Computed values

rhombohedral GaBSb₂ (R3m), neutral antimony vacancy (VSb) (next to 1 B and 3 Ga), supercell of 28 atoms / TPSS / density of states within about 0.4 eV of the Fermi level 0.199 states/eV per atom
trigonal MoWTaN₃ (P3), antimony-on-molybdenum substitution (SbMo), substitution level 1/6 / SOGGA / density of states within about 0.4 eV of the Fermi level 0.541 states/eV per atom
Zr2TiCN2 (P3m1), Sn substituting for Zr (next to 3 C and 3 N), 1 in 8 / r²SCAN / density of states within about 0.4 eV of the Fermi level 0.323 states/eV per atom
Pd12In3Sn (P4/mmm), neutral In vacancy (site 1 of 2), 32-atom cell / GAM / density of states within about 0.4 eV of the Fermi level 0.773 states/eV per atom
hexagonal NiPt₄La (P6/mmm) / GGA-PBEsol / density of states within about 0.4 eV of the Fermi level 0.768 states/eV per atom / shear modulus (Hill average) 83.44 GPa / Young's modulus (Hill average) 219.5 GPa / elastic constant C11 303.7 GPa / elastic constant C12 146.9 GPa / elastic constant C13 135.7 GPa
Heusler InNi₂Sc, tantalum-on-scandium substitution (TaSc), substitution level 1/8 / vdW-DF3-opt1 / density of states within about 0.4 eV of the Fermi level 0.662 states/eV per atom
orthorhombic Zn₂MgSr₅ (Fmmm) / rMS-RPBEl / density of states within about 0.4 eV of the Fermi level 1.091 states/eV per atom
orthorhombic TiNiSi (Pnma), neutral Ni-on-Si antisite, 24-atom cell / GGA-PBEsol / density of states within about 0.4 eV of the Fermi level 0.696 states/eV per atom
tetragonal In₆YLa (P4/mmm), strontium-on-lanthanum substitution (SrLa), substitution level 1/4 / LDA / density of states within about 0.4 eV of the Fermi level 0.486 states/eV per atom
monoclinic GaNb₆Ti₂B₇ (Cm), near configuration / GGA-PBEsol / density of states within about 0.4 eV of the Fermi level 0.314 states/eV per atom / interaction energy of the pair (negative for attraction) 0.223 eV
AlB2-type magnesium diboride (P6/mmm), niobium-on-magnesium substitution (NbMg), substitution level 1/8 / r²SCAN / density of states within about 0.4 eV of the Fermi level 0.259 states/eV per atom
TiTaNb (P3m1) / GAM / density of states within about 0.4 eV of the Fermi level 1.579 states/eV per atom
CaB4 (Pnma) / WC / density of states within about 0.4 eV of the Fermi level 0.035 states/eV per atom
FeSc2SiGe (Imm2) / HSE06 / density of states within about 0.4 eV of the Fermi level 0.313 states/eV per atom
monoclinic Al₉Y₂La (C2/m) / GGA-PBEsol / density of states within about 0.4 eV of the Fermi level 0.491 states/eV per atom
cubic SnRh₃ (Pm3̄m), zinc-on-tin substitution (ZnSn), doped with 25% zinc / WC+SOC / density of states within about 0.4 eV of the Fermi level 1.146 states/eV per atom
orthorhombic Cu₇Ag (Cmmm), neutral silver vacancy (VAg), supercell of 32 atoms / HSE06 / density of states within about 0.4 eV of the Fermi level 0.229 states/eV per atom
Ca2Al3Si4 (P21), neutral Al-on-Ca antisite (18-fold site), 36-atom cell / GGA-PBEsol / density of states within about 0.4 eV of the Fermi level 0.357 states/eV per atom
trigonal Al₆Zn₂Fe (P31m), cadmium-on-zinc substitution (CdZn), substitution level 1/12 / LDA / density of states within about 0.4 eV of the Fermi level 0.428 states/eV per atom
hexagonal BiPtBa (P6̄m2) / r²SCAN+SOC / density of states within about 0.4 eV of the Fermi level 0.603 states/eV per atom
cubic AlGaPdRu (F4̄3m) / GGA-PBEsol / density of states within about 0.4 eV of the Fermi level 0.384 states/eV per atom / shear modulus (Hill average) 72.46 GPa / Young's modulus (Hill average) 193.9 GPa / elastic constant C11 256.5 GPa / elastic constant C12 170.4 GPa / elastic constant C44 102.7 GPa
Z phase (CrNbN), neutral interstitial boron atom (Bᵢ), supercell of 24 atoms / HSE06 / density of states within about 0.4 eV of the Fermi level 0.265 states/eV per atom
rhombohedral GaInSb₂ (R3m), neutral indium on the gallium site (InGa) (site 1 of 2), supercell of 32 atoms / HSE06 / density of states within about 0.4 eV of the Fermi level 0.028 states/eV per atom
Ti5Ru6Al (Immm) / r²SCAN+SOC / density of states within about 0.4 eV of the Fermi level 0.311 states/eV per atom
hexagonal GaNiGd (P6̄2m) / r²SCAN / density of states within about 0.4 eV of the Fermi level 0.649 states/eV per atom / spin polarisation near the Fermi level 2.79 % / largest spin moment on one atom 6.884 μB
SrNiSi2 (R3m), neutral Si interstitial, 32-atom cell / r²SCAN / density of states within about 0.4 eV of the Fermi level 0.324 states/eV per atom
rhombohedral Rh₂La₃ (R3̄) / HSE12s / density of states within about 0.4 eV of the Fermi level 0.670 states/eV per atom
tetragonal Al₅Ni₄Co₃Ti₂ (P4mm), lithium-on-nickel substitution (LiNi) (site 3 of 4), doped with 12.5% lithium / HSE06 / density of states within about 0.4 eV of the Fermi level 0.352 states/eV per atom
tetragonal AgPd₁₄Nb (P4/mmm), neutral niobium on the palladium site (NbPd) (site 5 of 5), supercell of 32 atoms / BEEF-vdW / density of states within about 0.4 eV of the Fermi level 0.824 states/eV per atom
monoclinic tungsten diphosphide / HSE06 / density of states within about 0.4 eV of the Fermi level 0.224 states/eV per atom
cubic Ir₃Ba₂O₉ (I23), boron-on-oxygen substitution (BO) (site 2 of 2), substitution level 1/18 / GGA-PBEsol / density of states within about 0.4 eV of the Fermi level 0.541 states/eV per atom
trigonal CuMnLi₁₄O₉ (P3), neutral lithium vacancy (VLi) (site 3 of 6), supercell of 25 atoms / GGA-PBEsol / density of states within about 0.4 eV of the Fermi level 0.190 states/eV per atom / largest spin moment on one atom 2.379 μB